Simulation summary

Ba2CaB6O12(01-15) slab (space group #148) by DFT-r2SCAN => semi-local DFT ionization potential (IP) 6.71 eV, E_vac − E_CBM (semilocal DFT) 0.99 eV
Cd6(SH)S5Cl(010) slab (space group #26) by r²SCAN+rVV10 => semi-local DFT ionization potential (IP) 7.66 eV, E_vac − E_CBM (semilocal DFT) 5.92 eV
KMgAs (space group P4/nmm), (001) surface by r²SCAN+rVV10 => semi-local DFT ionization potential (IP) 2.17 eV, E_vac − E_CBM (semilocal DFT) 0.39 eV
InVO2F4(102) slab (space group #2) by r²SCAN+rVV10 => semi-local DFT ionization potential (IP) 8.89 eV, E_vac − E_CBM (semilocal DFT) 5.84 eV
Cs8BaNi5Te10(110) slab (space group #8) by r²SCAN+rVV10 (remark: from the mean of two faces 0.4 eV apart) => semi-local DFT ionization potential (IP) 2.88 eV, E_vac − E_CBM (semilocal DFT) 2.12 eV
NdYAl2O6 (space group P21/m), (12-1) surface, against: SiC by DFT-r2SCAN (remark: 4f levels left out) => semi-local DFT ionization potential (IP) 7.17 eV, E_vac − E_CBM (semilocal DFT) 1.81 eV
CrNb2SiO10(001) slab (space group #81) by r²SCAN+rVV10 => semi-local DFT ionization potential (IP) 8.70 eV, E_vac − E_CBM (semilocal DFT) 7.60 eV
NaYTe2(10-14) slab (space group #166) by r²SCAN+rVV10 (remark: about 1.7 eV less on a face of like energy) => semi-local DFT ionization potential (IP) 4.99 eV, E_vac − E_CBM (semilocal DFT) 3.51 eV
CdPtW3Se12(0001) slab (space group #149) by r²SCAN+rVV10 (remark: the crystal distorts in a learned potential) => semi-local DFT ionization potential (IP) 5.52 eV, E_vac − E_CBM (semilocal DFT) 4.93 eV
ordered K0.5Na1.5BaO2(001) slab (space group #11) by r²SCAN+rVV10 => semi-local DFT ionization potential (IP) 1.98 eV, E_vac − E_CBM (semilocal DFT) -1.12 eV
SrSO4(100) slab (space group #14), against: SiC by DFT-r2SCAN => semi-local DFT ionization potential (IP) 7.78 eV, E_vac − E_CBM (semilocal DFT) 0.89 eV
InNHCl (space group P-3m1), (0001) surface by r²SCAN+rVV10 => semi-local DFT ionization potential (IP) 7.47 eV, E_vac − E_CBM (semilocal DFT) 5.10 eV
Zn2NiAl2F14(0001) slab (space group #147) by r²SCAN+rVV10 => semi-local DFT ionization potential (IP) 11.52 eV, E_vac − E_CBM (semilocal DFT) 9.53 eV
LaBO3(01-18) slab (space group #167) by r²SCAN+rVV10 (remark: a learned potential puts a cut that couldn't be used 0.29 J/m² lower) => semi-local DFT ionization potential (IP) 5.11 eV, E_vac − E_CBM (semilocal DFT) -0.03 eV
Hg3Ga2Sn6I14Br2Cl8(001) slab (space group #2) by DFT-r2SCAN => semi-local DFT ionization potential (IP) 7.45 eV, E_vac − E_CBM (semilocal DFT) 4.94 eV
Rb3Al2H3F6 (space group P63/m), (10-10) surface by r²SCAN+rVV10 => semi-local DFT ionization potential (IP) 4.99 eV, E_vac − E_CBM (semilocal DFT) 0.42 eV
NaLu2AgO4 (space group P-3m1), (0001) surface, against: InP by r²SCAN+rVV10 (remark: about 2.9 eV more on a face of like energy) => semi-local DFT ionization potential (IP) 2.12 eV, E_vac − E_CBM (semilocal DFT) -0.91 eV
WMoO6 (space group P21/c), (010) surface by r²SCAN+rVV10 => semi-local DFT ionization potential (IP) 8.86 eV, E_vac − E_CBM (semilocal DFT) 7.05 eV
ordered Ba0.5Ca0.5SiN2(100) slab (space group #14) by r²SCAN+rVV10 => semi-local DFT ionization potential (IP) 1.54 eV, E_vac − E_CBM (semilocal DFT) -2.20 eV
Ba8Bi4Rh3IrO20(001) slab (space group #1) by r²SCAN+rVV10 (remark: from the mean of two faces 0.6 eV apart) => semi-local DFT ionization potential (IP) 2.30 eV, E_vac − E_CBM (semilocal DFT) 1.98 eV
La2O2(CO3) (space group #15), (31-2) face by r²SCAN+rVV10 => semi-local DFT ionization potential (IP) 5.61 eV, E_vac − E_CBM (semilocal DFT) 1.31 eV
NaTl2Cd(PO4)3(110) slab (space group #15) by r²SCAN+rVV10 => semi-local DFT ionization potential (IP) 7.46 eV, E_vac − E_CBM (semilocal DFT) 5.27 eV
CuMoO4(001) slab (space group #11) by r²SCAN+rVV10 (remark: about 1.2 eV less on a face of like energy) => semi-local DFT ionization potential (IP) 8.46 eV, E_vac − E_CBM (semilocal DFT) 7.23 eV
ThPtSn(100) slab (space group #216), atoms: as cut by r²SCAN+rVV10 => semi-local DFT ionization potential (IP) 4.46 eV, E_vac − E_CBM (semilocal DFT) 3.60 eV